According to GGA-PBEsol, In₂Au₄Sb [R3̄m, rhombohedral] has a density of electronic states g(E) within roughly 0.2 eV on either side of the Fermi level of 0.369 states/eV per atom. According to HSE, the (100) facet of V₅Ti [Cmmm, orthorhombic] (6.4 Å thick film) has a calculated E_g of 0.00 eV. At the GGA-PBEsol level, AmRbO₂F₂ [R3̄m, rhombohedral] shows a lowest optical-branch frequency at the BZ center (negative for an imaginary mode) of 85.78 1/cm. At the r²SCAN level, Fe₄MnHf₅ [P4/mmm, tetragonal] shows a magnetization M of 0.05 Bohr magnetons per atom. At the r²SCAN level, the (001) facet of Sn₃InAg [C2/m, monoclinic] (5.8 Å thick film) shows a calculated E_g of 0.00 eV. At the GGA-PBEsol level, ZrMnIrSi [F-43m] shows a harmonic mean of the directional hole effective masses of 0.356 mₑ. According to r²SCAN+rVV10, a neutral Mo-on-Zr antisite in ZrMoSeTe3 [P3m1] (24-atom cell, from the pure elements) has a defect formation energy of 2.57 eV. According to BEEF-vdW, the (100) facet of In₃Hf₂Mg [Cmmm, orthorhombic] (6.2 Å thick film) (remark: doubtful: it includes the strain energy of another functional's geometry) has a surface energy σ of 1.36 J m-2. At the GGA-PBEsol level, Ba2InGa3O8 [R-3m] (remark: doubtful: the cell and its end members may not have kept one structure) shows a mixing enthalpy with respect to Fd3̄m BaIn₂O₄ and Fd3̄m BaGa₂O₄ of -1.139 meV per atom. According to GGA-PBEsol, PdRhAs [P6̄2m, hexagonal] has a cell volume per atom of 14.5 Å3/atom. At the GGA-PBEsol level, Zr substituting for Ta (site 1 of 3) in TaMoC2 [P3] (1 in 9) shows an energy of substitution of 0.60 eV. At the r²SCAN level, V_W⁰ (site 5 of 5) in CrW₅N₆ [P3m1, trigonal] (cell size N_atoms = 48) shows a density of electronic states g(E) within roughly 0.4 eV on either side of the Fermi level of 0.508 states/eV per atom, a DOS spin polarization near E_F of 5.05 % and a largest single-site spin moment (m_max) of 1.802 μ_B. According to r²SCAN0, Y_Bi (next to 3 Cl and 3 Se) in Bi₂SSeCl₂ [P3m1, trigonal] (substitution level 1/8) has a calculated width of the largest electronic gap close to E_F of 2.951 eV and a calculated energy separation between the highest filled and lowest empty states of 2.951 eV. According to r²SCAN, Fe_Pd in A15 PdV₃ [Pm3̄n, cubic] (12.5% Fe substitution) has a density of electronic states g(E) within roughly 0.4 eV on either side of the Fermi level of 1.189 states/eV per atom. According to PBEsol+DMFT, Zn_Al in AlFe₂B₂ MAB phase (10% Zn substitution) has a maximum long-time d-shell magnetic moment in the paramagnetic phase of 0.682 μ_B and a maximum instantaneous local moment of a d shell of 1.772 μ_B. According to HSE, Sr_Ba (10-fold site) in Ba₂GeBi₂ [C2/m, monoclinic] (substitution level 1/12) has an energy of substitution of 0.43 eV. At the GGA-PBEsol level, Pd₂GdSi₃ [P6/mmm, hexagonal] shows a density of electronic states g(E) within roughly 0.4 eV on either side of the Fermi level of 0.576 states/eV per atom, a DOS spin polarization near E_F of -35.41 %, an arithmetic mean of the Voigt and Reuss shear moduli of 40.16 GPa, a Hill-averaged Young's modulus of 109.8 GPa, an elastic modulus C11 of 183.8 GPa and an elastic modulus C12 of 120.5 GPa. At the HSE level, the (110) facet of half-Heusler CoNbGe (14.0 Å thick film) shows a calculated E_g of 0.35 eV. According to HSE, the (112̄0) facet of Cu₂CaBaSi₂ [P3̄m1, trigonal] (6.1 Å thick film) (remark: doubtful: it includes the strain energy of another functional's geometry) has a surface energy σ of 0.89 J m-2. According to GFN1-xTB (tight binding), Zr3TiSe8 [P-3m1] (remark: doubtful: it relaxed to a cell whose proportions differ from the given one's by over 8%) has a density of electronic states g(E) within roughly 0.4 eV on either side of the Fermi level of 0.895 states/eV per atom and a highest zone-center phonon frequency of the computed cell of 237.0 1/cm. At the HSE level, the (101̄1) facet of Ti₂Se₃ [R3̄c, rhombohedral] (5.2 Å thick film) shows a VBM depth below vacuum of 5.15 eV. At the HISS level, the (101̄1) facet of hexagonal germania (13.8 Å thick film) (remark: doubtful: it includes the strain energy of another functional's geometry) shows a surface energy σ of 1.64 J m-2. At the GGA-PBEsol level, the (101̄0) facet of Zn₂RuZr₃ [P3̄m1, trigonal] (4.0 Å thick film) shows a surface energy σ of 1.93 J m-2. At the r²SCAN level, Tl_Cd in CdBaS₂ [Pnma, orthorhombic] (substitution level 1/8) (remark: doubtful) shows a M_tot per cell of 1 μ_B. According to GGA-PBEsol, a neutral Sn-on-Au antisite (next to 1 Ag, 6 In and 1 Sn) in AgIn6Au5Sn3 [P1] (30-atom cell, from the pure elements) has a defect formation energy of 1.00 eV. At the HSE level, the (112̄0) facet of AlTa₂C [R3m, rhombohedral] (7.7 Å thick film) shows a calculated E_g of 0.00 eV. Experimentally, bulk AlTa2C (211 MAX phase, P63/mmc) has a band gap of 0 eV (a metal, no gap). At the LDA (VWN) level, In_Sn in SnPd₅P [P4/mmm, tetragonal] (substitution level 1/4) shows a density of electronic states g(E) within roughly 0.4 eV on either side of the Fermi level of 0.364 states/eV per atom. At the BEEF-vdW level, V_La⁰ in GaIr₄La₂As₃ [P4̄m2, tetragonal] (relative to the pure elements, supercell of 30 atoms) (remark: doubtful: it includes the strain energy of another functional's geometry) shows a defect formation energy of 3.97 eV. At the r²SCAN level, IrMoZrHf [F4̄3m, cubic] shows a lattice parameter a of 6.563 Å, a density of 13.11 g/cm³, a mean nearest-neighbor separation of 2.842 Å and a closest atom–atom distance of 2.842 Å. According to rev-vdW-DF2, a two-dimensional structure of vanadium disulfide [Cmce, orthorhombic] (1L) has a density of electronic states g(E) within roughly 0.2 eV on either side of the Fermi level of 0.500 states/eV per atom, a DOS spin polarization near E_F of -25.03 % and a largest single-site spin moment (m_max) of 0.794 μ_B. According to PET-OMAD-S (machine-learned potential), V_C⁰ in AlNbZrC [P6̄m2, hexagonal] (relative to the pure elements, supercell of 32 atoms) has a defect formation energy of 2.95 eV. According to r²SCAN, the (010) facet of ZnCdSSe [Pm, monoclinic] (10.1 Å thick film) has a mean nearest-neighbor separation of 2.391 Å, a slab thickness between the outermost nuclei of 8.397 Å and a closest atom–atom distance of 2.249 Å.